PBEsol+D3(BJ) gives rhombohedral Sb3AsSe3 (R3m, #160) a calculated largest spacing between adjacent energy levels near the Fermi level of 0.873 eV and a calculated energy gap between occupied and unoccupied states of 0.873 eV.